DFT results

At the GGA-PBEsol level, Ti6Ga2P in P-62m shows a bulk modulus B_0 of 141 GPa.

At the SevenNet-l3i5 (machine-learned potential) level, TiAl2Si in I4/mmm shows a bulk modulus B_0 of 108 GPa.

According to GGA-PBEsol, WMoPt2 in I4/mmm has a bulk modulus B_0 of 314 GPa.

At the r²SCAN level, Y2AgAuTe in P-6m2 shows a bulk modulus B_0 of 67 GPa.

At the PET-OMAD-S (machine-learned potential) level, half-Heusler HfRhBi shows a bulk modulus B_0 of 134 GPa.

According to GAM, ZnPbP2 in I-42d has a bulk modulus B_0 of 52 GPa.

According to PET-OMAD-S (machine-learned potential), KGeP in R3m has a bulk modulus B_0 of 36 GPa.

At the PET-OMat-S (machine-learned potential) level, Nb2Mo3Si in Cmmm shows a bulk modulus B_0 of 204 GPa.